Relaxed structures from a DFT study of Pt at the coincidence interface of Ru(0001) with Ti-terminated TiN(111)

They can include metastable forms and reference structures, such as a clean host or a free molecule. Learned potentials proposed many of the starting structures, and made any amorphous part.

A periodic cell (N39PtRu95Ti52), relaxed in r2SCAN with the first 42 atoms held:
187
Lattice="10.8172 0 0 -5.4086 9.368 0 5.4086 -3.1227 22.3658" pbc="T T T"
N 11.245 -1.65 18.346
N 12.058 1.209 18.323
N 4.123 1.935 18.346
N 9.988 3.342 18.346
N 8.332 -2.351 18.398
N 14.12 -0.964 18.357
N 6.186 -0.238 18.398
N 9.146 0.509 18.357
N 7.038 2.648 18.37
N 2.091 4.081 18.357
N 4.997 4.837 18.37
N 7.913 5.509 18.37
N 0.021 6.216 18.398
Ti 4.906 -1.505 19.528
Ti 7.875 -0.608 19.528
Ti 10.822 0.037 19.503
Ti 2.873 0.724 19.503
Ti 5.772 1.468 19.542
Ti 11.661 2.865 19.503
Ti 6.649 4.332 19.535
Ti 9.567 5.004 19.542
Ti 1.758 5.74 19.528
Ti 4.608 6.523 19.542
Ti 12.869 -2.195 19.551
Ti 8.705 2.208 19.551
Ti 3.782 3.613 19.551
Ru 5.323 3.512 21.736
Ru 8.022 3.593 21.736
Ru 6.603 5.89 21.736
Ru 10.685 -1.152 21.754
Ru 13.416 -1.059 21.762
Ru 3.972 1.2 21.754
Ru 6.758 1.179 21.762
Ru 9.415 1.167 21.762
Ru 12.058 1.209 21.77
Ru 2.526 3.518 21.762
Ru 10.7 3.578 21.754
Ru 3.865 5.813 21.762
Ru 9.325 6.002 21.762
Ru 8.022 -1.197 21.864
Ru 5.342 -1.083 21.864
Ru 1.175 5.907 21.864
Ru 5.277 0.406 1.53
Ru 7.974 0.437 1.53
Ru 3.951 2.762 1.549
Ru 6.638 2.766 1.521
Ru -0.083 5.108 1.53
Ru 2.612 5.132 1.53
Ru 5.297 5.125 1.522
Ru 8.009 5.106 1.523
Ru -1.459 7.428 1.53
Ru 1.239 7.455 1.512
Ru 3.933 7.483 1.531
Ru 2.589 0.4 1.585
Ru 10.681 0.445 1.586
Ru 1.265 2.784 1.586
Ru 9.357 2.782 1.55
Ru 6.636 7.453 1.55
Ru 6.641 -0.357 3.645
Ru 5.3 1.98 3.645
Ru 7.993 1.994 3.643
Ru -1.46 4.342 3.646
Ru 3.949 4.335 3.643
Ru 6.646 4.332 3.642
Ru -2.819 6.667 3.644
Ru -0.107 6.672 3.646
Ru 2.588 6.681 3.644
Ru 5.283 6.674 3.646
Ru 1.229 -0.361 3.672
Ru 3.95 -0.373 3.66
Ru 9.329 -0.348 3.659
Ru -0.118 2.002 3.672
Ru 2.603 1.986 3.671
Ru 1.252 4.349 3.66
Ru 2.594 0.416 5.794
Ru 5.3 0.428 5.816
Ru 7.989 0.444 5.816
Ru 10.686 0.432 5.794
Ru 1.245 2.783 5.792
Ru 3.964 2.77 5.81
Ru 6.651 2.778 5.819
Ru 9.34 2.793 5.81
Ru -0.118 5.121 5.815
Ru 2.604 5.113 5.815
Ru 5.295 5.106 5.82
Ru 7.989 5.116 5.819
Ru -1.476 7.443 5.816
Ru 6.632 7.438 5.81
Ru 1.237 7.456 5.821
Ru 3.935 7.451 5.816
Ru 3.934 -0.367 7.916
Ru 12.025 -0.362 7.875
Ru 6.654 -0.346 7.926
Ru 9.336 -0.34 7.917
Ru 2.609 1.973 7.875
Ru 5.317 1.983 7.932
Ru 8.017 2.014 7.931
Ru 10.704 2.019 7.874
Ru 1.252 4.337 7.913
Ru 3.949 4.304 7.931
Ru 9.342 4.36 7.931
Ru -0.126 6.683 7.924
Ru 2.586 6.663 7.925
Ru 5.272 6.657 7.932
Ru 7.966 6.682 7.932
Ru 6.645 4.333 7.958
Ru 2.531 0.382 9.964
Ru 10.68 0.502 9.966
Ru 1.3 2.754 9.96
Ru 5.272 0.383 10.063
Ru 8.014 0.463 10.091
Ru 3.966 2.663 10.065
Ru 6.691 2.777 10.096
Ru 9.428 2.854 10.066
Ru -0.067 5.123 10.061
Ru 2.602 5.078 10.091
Ru 5.27 5.07 10.093
Ru 7.967 5.154 10.095
Ru -1.51 7.461 10.093
Ru 3.905 7.494 10.062
Ru 6.533 7.486 10.066
Pt 1.234 7.457 10.189
Ti 5.007 -1.421 12.339
Ti 7.902 -0.739 12.338
Ti 10.833 -0.098 12.302
Ti 2.99 0.795 12.302
Ti 5.845 1.489 12.281
Ti 8.695 2.137 12.291
Ti 0.729 2.924 12.302
Ti 3.733 3.66 12.291
Ti 6.653 4.332 12.3
Ti 9.518 5.052 12.282
Ti 1.637 5.784 12.338
Ti 4.596 6.453 12.282
Ti 7.53 7.197 12.291
N 12.521 -0.467 13.435
N 10.38 1.646 13.435
N 2.463 2.443 13.434
N 9.567 -1.215 13.48
N 4.589 0.26 13.481
N 7.468 0.945 13.492
N 5.389 3.152 13.464
N 8.303 3.826 13.464
N 0.39 4.579 13.48
N 3.311 5.317 13.491
N 6.262 6.013 13.464
N -1.643 6.73 13.492
N 1.243 7.454 13.509
Ti 12.06 1.208 14.632
Ti 11.239 -1.677 14.671
Ti 3.326 -0.951 14.67
Ti 6.225 -0.237 14.682
Ti 9.148 0.484 14.67
Ti 4.151 1.94 14.671
Ti 7.051 2.639 14.678
Ti 9.971 3.361 14.671
Ti 2.071 4.092 14.669
Ti 4.985 4.83 14.678
Ti 7.915 5.524 14.677
Ti 0.003 6.245 14.682
Ti 2.909 6.983 14.683
N 12.902 -2.159 15.912
N 4.987 -1.437 15.936
N 7.895 -0.712 15.936
N 10.816 0.006 15.899
N 2.905 0.732 15.898
N 5.807 1.453 15.923
N 8.721 2.162 15.911
N 11.639 2.886 15.898
N 3.736 3.621 15.911
N 6.65 4.331 15.916
N 9.565 5.04 15.923
N 1.661 5.774 15.936
N 4.58 6.5 15.923
Ti 6.65 -1.914 17.199
Ti 9.564 -1.189 17.168
Ti 12.484 -0.47 17.151
Ti 4.564 0.247 17.169
Ti 7.471 0.97 17.163
Ti 10.392 1.679 17.151
Ti 2.482 2.417 17.152
Ti 5.386 3.139 17.159
Ti 8.315 3.832 17.157
Ti 0.412 4.568 17.169
Ti 3.329 5.301 17.163
Ti 6.25 6.022 17.157
Ti 9.15 6.722 17.163

A periodic cell (N39PtRu95Ti52), relaxed in r2SCAN with the first 42 atoms held:
187
Lattice="10.8172 0 0 -5.4086 9.368 0 5.4086 -3.1227 22.3658" pbc="T T T"
N 11.245 -1.65 18.346
N 12.058 1.209 18.323
N 4.123 1.935 18.346
N 9.988 3.342 18.346
N 8.332 -2.351 18.398
N 14.12 -0.964 18.357
N 6.186 -0.238 18.398
N 9.146 0.509 18.357
N 7.038 2.648 18.37
N 2.091 4.081 18.357
N 4.997 4.837 18.37
N 7.913 5.509 18.37
N 0.021 6.216 18.398
Ti 4.906 -1.505 19.528
Ti 7.875 -0.608 19.528
Ti 10.822 0.037 19.503
Ti 2.873 0.724 19.503
Ti 5.772 1.468 19.542
Ti 11.661 2.865 19.503
Ti 6.649 4.332 19.535
Ti 9.567 5.004 19.542
Ti 1.758 5.74 19.528
Ti 4.608 6.523 19.542
Ti 12.869 -2.195 19.551
Ti 8.705 2.208 19.551
Ti 3.782 3.613 19.551
Ru 5.323 3.512 21.736
Ru 8.022 3.593 21.736
Ru 6.603 5.89 21.736
Ru 10.685 -1.152 21.754
Ru 13.416 -1.059 21.762
Ru 3.972 1.2 21.754
Ru 6.758 1.179 21.762
Ru 9.415 1.167 21.762
Ru 12.058 1.209 21.77
Ru 2.526 3.518 21.762
Ru 10.7 3.578 21.754
Ru 3.865 5.813 21.762
Ru 9.325 6.002 21.762
Ru 8.022 -1.197 21.864
Ru 5.342 -1.083 21.864
Ru 1.175 5.907 21.864
Ru 5.281 0.406 1.531
Ru 7.978 0.436 1.53
Ru 3.955 2.761 1.548
Ru 6.642 2.765 1.527
Ru 9.361 2.781 1.549
Ru -0.08 5.106 1.532
Ru 2.616 5.13 1.531
Ru 5.301 5.124 1.52
Ru 8.014 5.105 1.521
Ru -1.455 7.427 1.531
Ru 1.243 7.455 1.505
Ru 3.938 7.482 1.533
Ru 6.64 7.453 1.55
Ru 2.592 0.4 1.584
Ru 10.686 0.445 1.585
Ru 1.27 2.781 1.585
Ru 5.308 1.977 3.643
Ru 8.001 1.991 3.643
Ru 3.956 4.334 3.649
Ru 6.654 4.331 3.639
Ru -2.81 6.665 3.644
Ru -0.098 6.67 3.648
Ru 2.596 6.679 3.646
Ru 5.29 6.673 3.646
Ru 1.236 -0.363 3.671
Ru 3.959 -0.375 3.653
Ru 6.649 -0.361 3.651
Ru 9.337 -0.351 3.652
Ru -0.108 2.001 3.671
Ru 2.611 1.985 3.67
Ru -1.452 4.341 3.651
Ru 1.26 4.348 3.655
Ru 2.604 0.414 5.793
Ru 5.308 0.424 5.818
Ru 8.005 0.438 5.814
Ru 10.702 0.433 5.792
Ru 1.259 2.777 5.792
Ru 3.973 2.765 5.807
Ru 6.663 2.776 5.811
Ru 9.355 2.788 5.805
Ru -0.106 5.117 5.822
Ru 2.614 5.11 5.819
Ru 5.307 5.106 5.814
Ru 8 5.114 5.814
Ru -1.462 7.444 5.818
Ru 6.644 7.436 5.81
Ru 1.249 7.456 5.823
Ru 3.947 7.45 5.82
Ru 3.953 -0.367 7.915
Ru 12.044 -0.366 7.875
Ru 6.668 -0.346 7.948
Ru 9.357 -0.346 7.912
Ru 2.626 1.97 7.877
Ru 5.334 1.973 7.911
Ru 8.032 2.008 7.912
Ru 10.721 2.017 7.877
Ru 1.263 4.331 7.913
Ru 3.969 4.301 7.936
Ru 6.662 4.332 7.935
Ru 9.354 4.355 7.939
Ru -0.11 6.678 7.94
Ru 2.602 6.66 7.939
Ru 5.287 6.651 7.93
Ru 7.983 6.675 7.929
Ru 2.56 0.372 9.967
Ru 10.71 0.492 9.96
Ru 1.32 2.755 9.965
Ru 5.297 0.345 10.093
Ru 8.059 0.423 10.078
Ru 3.97 2.658 10.07
Ru 9.472 2.84 10.078
Ru -0.03 5.141 10.068
Ru 2.608 5.089 10.075
Ru 5.289 5.083 10.106
Ru 7.987 5.169 10.1
Ru 1.251 7.448 10.059
Ru -1.481 7.454 10.069
Ru 3.899 7.49 10.059
Ru 6.555 7.485 10.065
Pt 6.719 2.761 10.19
Ti 5.014 -1.426 12.329
Ti 7.878 -0.742 12.324
Ti 10.822 -0.096 12.301
Ti 2.972 0.799 12.308
Ti 5.813 1.471 12.313
Ti 8.693 2.14 12.295
Ti 0.716 2.924 12.303
Ti 3.72 3.657 12.29
Ti 6.642 4.356 12.315
Ti 9.514 5.054 12.28
Ti 1.632 5.796 12.332
Ti 4.586 6.456 12.28
Ti 7.526 7.199 12.293
N 12.512 -0.467 13.434
N 10.37 1.646 13.435
N 2.452 2.446 13.438
N 9.555 -1.215 13.475
N 4.577 0.255 13.488
N 7.455 0.945 13.487
N 5.377 3.155 13.464
N 8.298 3.829 13.464
N 0.385 4.581 13.479
N 3.305 5.32 13.489
N 6.255 6.021 13.468
N -1.645 6.73 13.49
N 1.236 7.453 13.512
Ti 12.05 1.208 14.635
Ti 11.233 -1.675 14.67
Ti 3.323 -0.95 14.667
Ti 6.219 -0.238 14.686
Ti 9.134 0.483 14.664
Ti 4.141 1.945 14.676
Ti 7.044 2.643 14.675
Ti 9.963 3.363 14.671
Ti 2.064 4.095 14.666
Ti 4.978 4.828 14.677
Ti 7.911 5.526 14.68
Ti -0.004 6.244 14.682
Ti 2.904 6.984 14.682
N 12.898 -2.157 15.912
N 4.983 -1.438 15.937
N 7.891 -0.712 15.937
N 10.81 0.006 15.898
N 2.899 0.732 15.899
N 5.803 1.453 15.923
N 8.717 2.162 15.91
N 11.635 2.888 15.898
N 3.731 3.623 15.913
N 6.646 4.332 15.917
N 9.562 5.041 15.924
N 1.657 5.775 15.936
N 4.575 6.502 15.924
Ti 6.649 -1.914 17.199
Ti 9.562 -1.188 17.167
Ti 12.483 -0.47 17.152
Ti 4.562 0.247 17.17
Ti 7.469 0.97 17.163
Ti 10.39 1.678 17.151
Ti 2.48 2.418 17.152
Ti 5.384 3.139 17.159
Ti 8.313 3.832 17.157
Ti 0.41 4.568 17.169
Ti 3.327 5.301 17.162
Ti 6.248 6.023 17.157
Ti 9.149 6.722 17.163

A periodic cell (N39PtRu95Ti52), relaxed in r2SCAN with the first 42 atoms held:
187
Lattice="10.8172 0 0 -5.4086 9.368 0 5.4086 -3.1227 22.3658" pbc="T T T"
N 11.245 -1.65 18.346
N 12.058 1.209 18.323
N 4.123 1.935 18.346
N 9.988 3.342 18.346
N 8.332 -2.351 18.398
N 14.12 -0.964 18.357
N 6.186 -0.238 18.398
N 9.146 0.509 18.357
N 7.038 2.648 18.37
N 2.091 4.081 18.357
N 4.997 4.837 18.37
N 7.913 5.509 18.37
N 0.021 6.216 18.398
Ti 4.906 -1.505 19.528
Ti 7.875 -0.608 19.528
Ti 10.822 0.037 19.503
Ti 2.873 0.724 19.503
Ti 5.772 1.468 19.542
Ti 11.661 2.865 19.503
Ti 6.649 4.332 19.535
Ti 9.567 5.004 19.542
Ti 1.758 5.74 19.528
Ti 4.608 6.523 19.542
Ti 12.869 -2.195 19.551
Ti 8.705 2.208 19.551
Ti 3.782 3.613 19.551
Ru 5.323 3.512 21.736
Ru 8.022 3.593 21.736
Ru 6.603 5.89 21.736
Ru 10.685 -1.152 21.754
Ru 13.416 -1.059 21.762
Ru 3.972 1.2 21.754
Ru 6.758 1.179 21.762
Ru 9.415 1.167 21.762
Ru 12.058 1.209 21.77
Ru 2.526 3.518 21.762
Ru 10.7 3.578 21.754
Ru 3.865 5.813 21.762
Ru 9.325 6.002 21.762
Ru 8.022 -1.197 21.864
Ru 5.342 -1.083 21.864
Ru 1.175 5.907 21.864
Ru 5.275 0.409 1.53
Ru 7.973 0.44 1.538
Ru 3.95 2.765 1.549
Ru 6.635 2.768 1.52
Ru 9.355 2.785 1.549
Ru -0.086 5.11 1.532
Ru 2.609 5.136 1.532
Ru 5.295 5.128 1.521
Ru 8.007 5.108 1.522
Ru -1.462 7.43 1.531
Ru 1.237 7.458 1.502
Ru 3.931 7.486 1.532
Ru 2.586 0.403 1.584
Ru 10.68 0.448 1.584
Ru 1.263 2.785 1.585
Ru 6.634 7.456 1.55
Ru 6.637 -0.354 3.645
Ru 5.296 1.985 3.648
Ru 7.989 2.001 3.642
Ru -1.463 4.348 3.644
Ru 3.945 4.341 3.644
Ru 6.642 4.338 3.642
Ru -2.823 6.672 3.644
Ru -0.109 6.677 3.645
Ru 5.278 6.679 3.646
Ru 1.224 -0.355 3.672
Ru 3.946 -0.368 3.654
Ru 9.325 -0.344 3.652
Ru -0.12 2.007 3.675
Ru 2.599 1.992 3.671
Ru 1.248 4.354 3.654
Ru 2.584 6.686 3.651
Ru 2.585 0.424 5.792
Ru 5.291 0.433 5.816
Ru 10.682 0.44 5.792
Ru 7.984 0.45 5.816
Ru 1.237 2.787 5.792
Ru 3.959 2.776 5.81
Ru 6.644 2.789 5.81
Ru 9.336 2.803 5.805
Ru -0.123 5.131 5.819
Ru 2.594 5.124 5.818
Ru 5.29 5.116 5.818
Ru 7.984 5.124 5.818
Ru 6.625 7.447 5.812
Ru -1.48 7.452 5.819
Ru 1.228 7.465 5.817
Ru 3.931 7.462 5.819
Ru 3.923 -0.353 7.91
Ru 12.017 -0.355 7.878
Ru 6.642 -0.343 7.923
Ru 9.33 -0.334 7.904
Ru 2.601 1.985 7.873
Ru 5.312 1.992 7.933
Ru 8.01 2.037 7.908
Ru 10.691 2.03 7.883
Ru 1.24 4.345 7.908
Ru 3.943 4.314 7.927
Ru 9.338 4.37 7.932
Ru -0.133 6.693 7.943
Ru 2.577 6.674 7.944
Ru 5.264 6.666 7.936
Ru 7.959 6.69 7.933
Ru 6.637 4.342 7.956
Ru 2.527 0.397 9.957
Ru 10.69 0.497 9.975
Ru 1.292 2.775 9.959
Ru 5.248 0.362 10.066
Ru 3.955 2.671 10.064
Ru 6.672 2.812 10.093
Ru 9.424 2.878 10.082
Ru 2.586 5.093 10.071
Ru 5.263 5.085 10.086
Ru -0.054 5.158 10.065
Ru 7.965 5.164 10.094
Ru -1.511 7.48 10.082
Ru 1.221 7.46 10.069
Ru 3.878 7.493 10.085
Ru 6.527 7.496 10.073
Pt 7.994 0.48 10.161
Ti 5.019 -1.435 12.332
Ti 10.849 -0.107 12.305
Ti 2.997 0.789 12.3
Ti 5.844 1.482 12.277
Ti 8.704 2.148 12.303
Ti 0.729 2.918 12.303
Ti 3.741 3.655 12.291
Ti 6.654 4.329 12.298
Ti 9.523 5.045 12.284
Ti 1.645 5.794 12.329
Ti 4.6 6.452 12.283
Ti 7.532 7.188 12.293
Ti 7.897 -0.778 12.364
N 12.528 -0.473 13.436
N 10.383 1.64 13.436
N 2.468 2.439 13.431
N 9.569 -1.22 13.484
N 4.596 0.253 13.479
N 7.469 0.938 13.485
N 5.392 3.146 13.461
N 8.306 3.824 13.466
N 0.396 4.577 13.477
N 3.315 5.313 13.49
N 6.266 6.009 13.466
N -1.638 6.722 13.49
N 1.244 7.446 13.521
Ti 12.063 1.205 14.633
Ti 11.241 -1.681 14.673
Ti 3.331 -0.956 14.667
Ti 6.228 -0.238 14.684
Ti 9.15 0.481 14.668
Ti 4.152 1.936 14.669
Ti 7.053 2.633 14.678
Ti 9.975 3.358 14.674
Ti 2.073 4.089 14.664
Ti 4.989 4.824 14.677
Ti 7.917 5.518 14.677
Ti 0.005 6.241 14.682
Ti 2.914 6.973 14.693
N 12.905 -2.161 15.912
N 4.988 -1.44 15.937
N 7.897 -0.714 15.938
N 10.818 0.004 15.899
N 2.907 0.73 15.898
N 5.808 1.45 15.923
N 8.723 2.16 15.911
N 11.643 2.884 15.897
N 3.737 3.618 15.91
N 6.652 4.329 15.917
N 9.567 5.038 15.924
N 1.663 5.77 15.937
N 4.583 6.496 15.926
Ti 6.65 -1.915 17.201
Ti 9.565 -1.19 17.169
Ti 12.486 -0.471 17.151
Ti 4.565 0.246 17.168
Ti 7.472 0.969 17.164
Ti 10.393 1.677 17.151
Ti 2.483 2.417 17.152
Ti 5.387 3.137 17.157
Ti 8.315 3.83 17.157
Ti 0.414 4.567 17.169
Ti 3.33 5.299 17.163
Ti 6.25 6.022 17.158
Ti 9.152 6.72 17.163

A periodic cell (N39PtRu95Ti52), relaxed in r2SCAN with the first 42 atoms held:
187
Lattice="10.8172 0 0 -5.4086 9.368 0 5.4086 -3.1227 22.3658" pbc="T T T"
N 11.245 -1.65 18.346
N 12.058 1.209 18.323
N 4.123 1.935 18.346
N 9.988 3.342 18.346
N 8.332 -2.351 18.398
N 14.12 -0.964 18.357
N 6.186 -0.238 18.398
N 9.146 0.509 18.357
N 7.038 2.648 18.37
N 2.091 4.081 18.357
N 4.997 4.837 18.37
N 7.913 5.509 18.37
N 0.021 6.216 18.398
Ti 4.906 -1.505 19.528
Ti 7.875 -0.608 19.528
Ti 10.822 0.037 19.503
Ti 2.873 0.724 19.503
Ti 5.772 1.468 19.542
Ti 11.661 2.865 19.503
Ti 6.649 4.332 19.535
Ti 9.567 5.004 19.542
Ti 1.758 5.74 19.528
Ti 4.608 6.523 19.542
Ti 12.869 -2.195 19.551
Ti 8.705 2.208 19.551
Ti 3.782 3.613 19.551
Ru 5.323 3.512 21.736
Ru 8.022 3.593 21.736
Ru 6.603 5.89 21.736
Ru 10.685 -1.152 21.754
Ru 13.416 -1.059 21.762
Ru 3.972 1.2 21.754
Ru 6.758 1.179 21.762
Ru 9.415 1.167 21.762
Ru 12.058 1.209 21.77
Ru 2.526 3.518 21.762
Ru 10.7 3.578 21.754
Ru 3.865 5.813 21.762
Ru 9.325 6.002 21.762
Ru 8.022 -1.197 21.864
Ru 5.342 -1.083 21.864
Ru 1.175 5.907 21.864
Ru 5.276 0.41 1.533
Ru 7.972 0.439 1.529
Ru 3.949 2.766 1.55
Ru 6.636 2.769 1.521
Ru 9.355 2.786 1.55
Ru -0.085 5.111 1.532
Ru 2.61 5.136 1.529
Ru 5.295 5.128 1.52
Ru 8.008 5.109 1.522
Ru -1.46 7.431 1.532
Ru 1.238 7.458 1.502
Ru 3.932 7.485 1.54
Ru 6.634 7.456 1.549
Ru 2.586 0.404 1.585
Ru 10.68 0.449 1.584
Ru 1.264 2.786 1.585
Ru 5.297 1.985 3.646
Ru 7.989 1.999 3.642
Ru -1.463 4.348 3.645
Ru 3.946 4.341 3.648
Ru 6.643 4.337 3.641
Ru -2.821 6.673 3.645
Ru -0.109 6.679 3.647
Ru 2.584 6.687 3.645
Ru 5.282 6.679 3.644
Ru 1.226 -0.354 3.675
Ru 3.947 -0.367 3.654
Ru 6.637 -0.352 3.653
Ru 9.325 -0.341 3.651
Ru -0.12 2.009 3.67
Ru 2.601 1.992 3.672
Ru 1.249 4.354 3.653
Ru 2.584 0.424 5.794
Ru 5.295 0.434 5.822
Ru 10.684 0.446 5.788
Ru 7.987 0.453 5.815
Ru 1.239 2.791 5.792
Ru 3.958 2.782 5.811
Ru 6.646 2.789 5.817
Ru 9.336 2.802 5.81
Ru -0.121 5.131 5.819
Ru 2.594 5.124 5.814
Ru 5.293 5.115 5.814
Ru 7.984 5.124 5.818
Ru 6.629 7.449 5.806
Ru -1.478 7.454 5.819
Ru 1.232 7.462 5.819
Ru 3.929 7.464 5.816
Ru 12.014 -0.352 7.882
Ru 3.925 -0.349 7.91
Ru 6.646 -0.336 7.945
Ru 9.329 -0.321 7.897
Ru 2.602 1.986 7.874
Ru 5.309 1.995 7.93
Ru 8.007 2.027 7.93
Ru 10.696 2.03 7.878
Ru 1.241 4.349 7.91
Ru 3.946 4.321 7.935
Ru 9.336 4.372 7.93
Ru -0.133 6.695 7.943
Ru 2.578 6.676 7.927
Ru 5.267 6.663 7.907
Ru 7.96 6.692 7.932
Ru 6.637 4.346 7.958
Ru 2.53 0.404 9.964
Ru 10.664 0.524 9.979
Ru 1.289 2.773 9.952
Ru 5.27 0.369 10.066
Ru 7.987 0.491 10.073
Ru 3.955 2.673 10.066
Ru 6.681 2.79 10.09
Ru 9.418 2.868 10.071
Ru 2.57 5.082 10.081
Ru 5.266 5.086 10.111
Ru -0.06 5.158 10.07
Ru 7.96 5.164 10.094
Ru -1.508 7.482 10.07
Ru 1.204 7.466 10.071
Ru 6.554 7.49 10.066
Pt 3.871 7.521 10.157
Ti 5.02 -1.436 12.328
Ti 7.886 -0.743 12.326
Ti 10.842 -0.102 12.307
Ti 2.992 0.789 12.304
Ti 5.846 1.482 12.283
Ti 8.701 2.132 12.29
Ti 0.731 2.915 12.301
Ti 3.737 3.655 12.294
Ti 6.654 4.321 12.299
Ti 9.518 5.043 12.284
Ti 1.63 5.789 12.335
Ti 4.614 6.426 12.324
Ti 7.531 7.191 12.289
N 12.526 -0.473 13.437
N 10.383 1.639 13.436
N 2.466 2.439 13.433
N 9.565 -1.217 13.475
N 4.594 0.252 13.478
N 7.468 0.941 13.489
N 5.391 3.144 13.467
N 8.306 3.819 13.465
N 0.392 4.575 13.477
N 3.314 5.314 13.492
N 6.268 6.004 13.471
N -1.639 6.722 13.488
N 1.244 7.451 13.512
Ti 12.062 1.204 14.635
Ti 11.242 -1.679 14.676
Ti 3.33 -0.958 14.665
Ti 6.226 -0.241 14.682
Ti 9.149 0.477 14.665
Ti 4.152 1.934 14.671
Ti 7.054 2.634 14.678
Ti 9.975 3.356 14.672
Ti 2.075 4.092 14.666
Ti 4.988 4.818 14.689
Ti 7.914 5.52 14.677
Ti 0.003 6.241 14.683
Ti 2.91 6.981 14.683
N 12.905 -2.161 15.912
N 4.988 -1.44 15.936
N 7.896 -0.714 15.935
N 10.816 0.004 15.899
N 2.907 0.728 15.898
N 5.809 1.449 15.923
N 8.723 2.159 15.911
N 11.641 2.884 15.898
N 3.736 3.616 15.913
N 6.654 4.326 15.919
N 9.567 5.037 15.923
N 1.662 5.772 15.936
N 4.581 6.497 15.925
Ti 6.65 -1.915 17.199
Ti 9.564 -1.19 17.169
Ti 12.486 -0.471 17.151
Ti 4.564 0.246 17.169
Ti 7.471 0.968 17.162
Ti 10.392 1.676 17.151
Ti 2.482 2.417 17.152
Ti 5.386 3.137 17.158
Ti 8.315 3.831 17.157
Ti 0.413 4.566 17.169
Ti 3.329 5.3 17.164
Ti 6.251 6.021 17.159
Ti 9.152 6.721 17.163
